{"formula": "wurtzite GaN", "case": "substitutional Fe impurity at the Ga site complexed with a substitutional Ge impurity at the Ga site, charge +1, spin 5/2, about Cs symmetry, nucleus: Ga with 4 N at 1.93 to 1.99 Å, 3.18 Å from the atom with the most spin, mean of 2 alike", "xc": "HSE06 hybrid DFT", "e²qQ/h for ⁶⁹Ga [MHz]": 12.8, "asymmetry parameter of the electric-field-gradient (EFG) tensor": 0.42, "Voronoi spin population of the atom [electrons]": 0.009, "s-orbital spin population in the atom's PAW sphere [electrons]": 0.002, "local p-channel spin population (PAW-sphere projection) [electrons]": 0.005, "atomic d spin population ρd (PAW sphere) [electrons]": 0.004}